DFT results

HSE predicts that triclinic BaSbSe2F [P-1] has a computed direct gap Eg^dir of 2.11 eV. In the lab, Nb (Im-3m) shows a density of 8.578 g/cm³ (single crystal, 300 K) and a cohesive energy of 7.57 eV per atom. r²SCAN+rVV10 predicts that Nb [Im-3m] has a crystallographic density Dx of 8.64 g cm⁻³, an E_coh of 6.77 eV/atom and a total DOS at the Fermi energy of 1.401 per eV per atom.